Formula & Case & Functional & Remark & Result \\
\hline
amorphous InGaO_x (In/Ga = 1/5) & O atom (bonded to 1 In and 2 Ga; 3.99 Å from the defect) at interstitial H (charge -1; as H on metal; nearest metals Ga at 1.6 Å, Ga at 1.9 Å, Ga at 2.6 Å, Ga at 2.9 Å and Ga at 3.0 Å) & r²SCAN & such values missed their lab check; a learned potential made the glass; usually not the lowest form at this charge & ¹⁷O NMR quadrupolar coupling parameter C_Q 4.36 MHz; electric field gradient asymmetry parameter 0.56 \\
amorphous InGaO_x (In/Ga = 1/2) & O atom (bonded to 1 In and 3 Ga; 2.42 Å from the defect) at an O vacancy (charge +2; the missing O was bonded to 3 In and 1 Ga; nearest metals In at 2.3 Å, In at 2.3 Å, Ga at 2.5 Å, In at 2.9 Å and Ga at 3.6 Å) & HSE06 on r²SCAN geometries & such values missed their lab check; a learned potential made the glass; includes a lasting rearrangement of the glass & ¹⁷O NMR quadrupolar coupling parameter C_Q 2.42 MHz \\
a-In–Ga–Zn–O with cation ratio In:Ga:Zn = 2:3:1 & O atom (neighbours Ga at 1.80 Å (which has 4 O), Zn at 1.98 Å (4 O), In at 2.09 Å (5 O); 2.94 Å from the defect) at interstitial H (charge -1; as H on metal; nearest metals In at 2.0 Å, In at 2.0 Å, Ga at 2.6 Å, Zn at 3.2 Å and In at 3.3 Å) & LAK on r²SCAN geometries & such values missed their lab check; a learned potential made the glass; usually not the lowest form at this charge & ¹⁷O NMR quadrupolar coupling parameter C_Q -4.82 MHz; electric field gradient asymmetry parameter 0.71 \\
amorphous InZnO_x (In/Zn = 2/1) & O atom (bonded to 2 In and 2 Zn; 2.95 Å from the defect) at interstitial H (charge -1; as H on metal; nearest metals Zn at 1.7 Å, In at 1.9 Å, In at 2.7 Å, In at 3.1 Å and In at 3.2 Å) & LAK on r²SCAN geometries & such values missed their lab check; a learned potential made the glass; usually not the lowest form at this charge & ¹⁷O NMR quadrupolar coupling parameter C_Q 2.96 MHz \\
amorphous In-Ga-Zn oxide (In:Ga:Zn = 10:1:1) & O atom (bonded to 4 In; 3.06 Å from the defect) at an O vacancy (charge 0; the missing O was bonded to 3 In and 1 Ga; nearest metals Ga at 1.7 Å, In at 1.9 Å, In at 2.4 Å, In at 2.9 Å and In at 3.5 Å) & HSE06 on r²SCAN geometries & such values missed their lab check; a learned potential made the glass & ¹⁷O NMR quadrupolar coupling parameter C_Q 2.07 MHz \\
Ga$_{2}$O$_{3}$ (amorphous) & O atom (bonded to 3 Ga; 2.88 Å from the defect) at an O vacancy holding two H (charge +2; as one H on metal and a hydroxyl; the missing O was bonded to 3 Ga; nearest metals Ga at 1.7 Å, Ga at 2.1 Å, Ga at 2.9 Å, Ga at 3.3 Å and Ga at 3.4 Å) & HSE06 on r²SCAN geometries & such values missed their lab check; a learned potential made the glass & ¹⁷O NMR quadrupolar coupling parameter C_Q 5.78 MHz \\
amorphous GaZnO_x (Ga/Zn = 1/1) & O atom (bonded to 2 Ga and 1 Zn; 3.07 Å from the defect) at interstitial H (charge -1; as H on metal; nearest metals Zn at 1.6 Å, Ga at 1.8 Å, Zn at 2.4 Å, Ga at 3.0 Å and Zn at 3.1 Å) & LAK on r²SCAN geometries & such values missed their lab check; a learned potential made the glass; usually not the lowest form at this charge & ¹⁷O NMR quadrupolar coupling parameter C_Q 5.06 MHz \\
a-In–Ga–Zn–O with cation ratio In:Ga:Zn = 2:1:3 & O atom (bonded to 3 In and 1 Zn; 3.27 Å from the defect) at interstitial H (charge +1; as a hydroxyl; nearest metals In at 2.6 Å, Ga at 2.6 Å, In at 2.7 Å, In at 3.1 Å and In at 3.2 Å) & HSE06 on r²SCAN geometries & such values missed their lab check; a learned potential made the glass; includes a lasting rearrangement of the glass & ¹⁷O NMR quadrupolar coupling parameter C_Q 1.98 MHz \\
amorphous InGaZnO$_{4}$ generated with a cooling rate of 3 K/ps & O atom (bonded to 2 In and 1 Ga at 1.91 to 2.15 Å), quenched, defect-free, sample ID 6 & r²SCAN with semicore states & such values missed their lab check; a learned potential made the glass & ¹⁷O NMR quadrupolar coupling parameter C_Q 3.97 MHz \\
amorphous In-Zn oxide (In:Zn = 1:5) & O atom (bonded to 1 In and 3 Zn; 3.82 Å from the defect) at an O vacancy (charge +2; the missing O was bonded to 4 Zn; nearest metals Zn at 1.9 Å, Zn at 2.0 Å, Zn at 2.1 Å, Zn at 2.9 Å and Zn at 3.3 Å) & HSE06 on r²SCAN geometries & such values missed their lab check; a learned potential made the glass & ¹⁷O NMR quadrupolar coupling parameter C_Q 2.89 MHz \\
a-In–Ga–Zn–O with cation ratio In:Ga:Zn = 4:1:1 & O atom (bonded to 2 In and 1 Zn; 2.61 Å from the defect) at an O vacancy holding two H (charge 0; as two H on metals; the missing O was bonded to 3 In; nearest metals In at 2.1 Å, In at 2.2 Å, In at 2.2 Å, In at 3.0 Å and In at 3.4 Å) & HSE06 on r²SCAN geometries & such values missed their lab check; a learned potential made the glass & ¹⁷O NMR quadrupolar coupling parameter C_Q 6.83 MHz \\
amorphous InGaO_x (In/Ga = 2/1) & O atom (bonded to 4 In at 2.13 to 2.23 Å), quenched, defect-free, sample ID 8 & LAK on r²SCAN geometries & such values missed their lab check; a learned potential made the glass & ¹⁷O NMR quadrupolar coupling parameter C_Q -1.53 MHz \\
amorphous GaZnO_x (Ga/Zn = 5/1) & O atom (bonded to 3 Ga; 3.21 Å from the defect) at an O vacancy (charge +2; the missing O was bonded to 3 Ga; nearest metals Ga at 1.7 Å, Ga at 2.4 Å, Ga at 2.7 Å, Ga at 2.9 Å and Ga at 3.2 Å) & LAK on r²SCAN geometries & such values missed their lab check; a learned potential made the glass & ¹⁷O NMR quadrupolar coupling parameter C_Q 4.61 MHz \\
amorphous GaZnO_x (Ga/Zn = 1/2) & O atom (bonded to 3 Ga; 3.36 Å from the defect) at an O vacancy (charge +2; the missing O was bonded to 1 Ga and 3 Zn; nearest metals Zn at 2.5 Å, Zn at 2.7 Å, Zn at 2.8 Å, Zn at 2.9 Å and Ga at 3.0 Å) & HSE06 on r²SCAN geometries & such values missed their lab check; a learned potential made the glass; includes a lasting rearrangement of the glass & ¹⁷O NMR quadrupolar coupling parameter C_Q 6.35 MHz \\
amorphous GaZnO_x (Ga/Zn = 1/5) & O atom (bonded to 2 Ga and 1 Zn; 1.56 Å from the defect) at an O vacancy (charge +2; the missing O was bonded to 1 Ga and 3 Zn; nearest metals Zn at 2.0 Å, Zn at 2.4 Å, Zn at 2.6 Å, Ga at 2.6 Å and Zn at 3.0 Å) & HSE06 on r²SCAN geometries & such values missed their lab check; a learned potential made the glass & ¹⁷O NMR quadrupolar coupling parameter C_Q 4.97 MHz \\
amorphous Ga-Zn oxide (Ga:Zn = 2:1) & O atom (bonded to 2 Ga and 1 Zn; 2.98 Å from the defect) at an O vacancy holding one H (charge +1; as H on metal; the missing O was bonded to 3 Ga; nearest metals Ga at 1.7 Å, Ga at 2.1 Å, Ga at 3.0 Å, Ga at 3.0 Å and Zn at 3.1 Å) & LAK on r²SCAN geometries & such values missed their lab check; a learned potential made the glass & ¹⁷O NMR quadrupolar coupling parameter C_Q 3.71 MHz \\